First-principles data

When GaCo₃Lu₂ in R3̄m, No. 166 is calculated with r2SCAN, the volume is 15.6 Å³/atom.

We ran r2SCAN on Al₁₇Ga₁₈Ge₂As₃₅ in P1, No. 1 and found that its density is 4.52 g/cm³, its energy above competing phases is 18 meV/atom and its cohesive energy is 3.57 eV/atom.

We ran r2SCAN on AuPt₁₅Ni₁₆Ge₇Si₂₄B(011) in P1, No. 1 (without spin polarization) (remark: perhaps lowered by a distortion) and found that its surface energy is 1.43 J/m2.

We ran r2SCAN on ZrCdCu₂O₄ in P2/c, No. 13 and found that its energy of formation is -1.84 eV/atom.

When the (101) surface of GaAl4N5 in P21 is calculated with r²SCAN+rVV10, the surface energy is 2.59 J/m2.

We ran r2SCAN on cubic Laves phase Rh₂Y(210) and found that its work function is 3.71 eV.

When LuGdO₃ in Pnma, No. 62 is calculated with r2SCAN, the net moment is 0.00 μB/atom.

When CoRuAlSi in Pmmm is calculated with r2SCAN, the density is 7.51 g/cm³, the energy above competing phases is 29 meV/atom, the cohesive energy is 5.43 eV/atom and the states at Fermi level is 0.20 per eV per atom.

When alpha-lead tellurite is calculated with r2SCAN, the net moment is 0.00 μB/atom.

When Hg₃Ba₆Ra₃Na₅KAs₆S₆ in P31m, No. 157 is calculated with r2SCAN, the volume is 32.6 Å³/atom.

When the (0001) surface of Co2CuTe in P-3m1 is calculated with r2SCAN, the work function is 4.53 eV.

We ran r2SCAN on VCoRu3Al3 in R-3m and found that its spin polarisation of the current, negative for the minority spin is 0.00 %, its lowest plasma frequency of any direction is 3.96 eV, its highest plasma frequency of any direction is 3.97 eV, its resistivity times mean free path is 13.8 10⁻¹⁶ Ω m², its resistivity times mean free path, along the best axis is 13.5 10⁻¹⁶ Ω m² and its resistivity times mean free path, along the worst axis is 14.4 10⁻¹⁶ Ω m².